{"compound": "Ag6Au7", "space_group": "R-3m", "system": "(0001) surface", "method": "RPA, on RPBE's structures", "ΔE_ads of OH at the RPA level [eV]": 0.36}
{"compound": "PtGeSb", "space_group": "P2/m", "system": "(110) surface", "method": "RPA, on RPBE's structures", "ΔE_ads of OH at the RPA level [eV]": -0.22, "adsorption energy ΔE_ads of O at the random-phase approximation (RPA) level [eV]": 0.01, "RPA adsorption energy of O relative to that of OH [eV]": 0.23}
{"compound": "Ag3CdIn (010)", "space_group": "P2_1/m, no. 11", "method": "RPA, on RPBE's structures", "remark": "relaxed again to a volume 9% larger than its try's", "ΔE_ads of OH at the RPA level [eV]": 0.13}
{"compound": "TiVC2 (10-14)", "space_group": "R-3m, no. 166", "system": "sites: 1", "method": "RPA, on RPBE's structures", "ΔE_ads of OH at the RPA level [eV]": 0.05}
{"compound": "NbNi6Te2", "space_group": "I4mm", "system": "(001) surface", "method": "RPA, on RPBE's structures", "ΔE_ads of OH at the RPA level [eV]": 0.50}
{"compound": "Ba2SrPd (001)", "space_group": "Immm, no. 71", "method": "RPA, on RPBE's structures", "ΔE_ads of OH at the RPA level [eV]": -1.94, "adsorption energy ΔE_ads of O at the random-phase approximation (RPA) level [eV]": -2.57, "RPA adsorption energy of O relative to that of OH [eV]": -0.63}
{"compound": "ZrTi2S", "space_group": "Cmcm", "system": "(130) surface, sites: 1", "method": "RPA, on RPBE's structures", "ΔE_ads of OH at the RPA level [eV]": -2.47}
{"compound": "diniobium carbide (0001)", "space_group": "P-3m1, no. 164", "system": "sites: 1", "method": "RPA, on RPBE's structures", "ΔE_ads of OH at the RPA level [eV]": -2.15}